First-principles data

Formula	Case	Functional	Remark	Result
surface reaction SiN(ads) → N(ads) + Si(ads) on Ru(10$\bar{1}$5)	-	harmonic transition-state theory on r²SCAN+rVV10//rev-vdW-DF2	the same calculation in rev-vdW-DF2 missed its lab check on barriers	log10 k$_{fwd}$ (s⁻¹) at 200 °C 3.7; log10 k$_{fwd}$ (s⁻¹) at 300 °C 5.3; log10 k$_{fwd}$ (s⁻¹) at 400 °C 6.5; log10 of the reverse rate constant in s⁻¹ at 300 °C, per site at unit coverages -1.0
fcc Ag	(Vac$_{\mathrm{Ag}}$–Pd$_{\mathrm{Ag}}$) defect complex, in the lowest-energy configuration along its migration path	DFT (r2SCAN)	a rival form or path lies close; the same calculation in PBEsol missed its lab check	Ω$_{rel}$ -8.6 Å3
amorphous Al$_{2}$O$_{3}$ on single-layer MoS$_{2}$	O atom (bonded to 4 Al at 1.83 to 2.14 Å; 4.3 Å into the amorphous Al2O3 from the interface) in a stack	PBEsol ΔSCF on HSE06+D3(BJ) geometries	atoms' shifts narrowly missed their lab check; one small model of the interface	O 1s core-level shift with respect to the mean binding energy in the a-Al$_{2}$O$_{3}$ interior 0.08 eV; initial-state O 1s core-level shift with respect to the average line position inside the a-Al$_{2}$O$_{3}$ 0.19 eV; final-state contribution to the O 1s core-level shift relative to the mean line inside the amorphous Al$_{2}$O$_{3}$ -0.11 eV
c-Si	point defect Mn$_{\mathrm{Si}}$, charge state 0, 3 unpaired spins	r²SCAN + T-matrix and Boltzmann transport	this method missed its lab check; leaves out scattering by the defect's spin or reorientation; rough, as its electronic state depends on the k-points; sensitive to a small gap between the defect's levels	defect concentration for a 10% reduction in lattice thermal conductivity at 300 K 5.3e+17 cm⁻³; defect concentration for a 50% reduction in lattice thermal conductivity at 300 K 1.8e+19 cm⁻³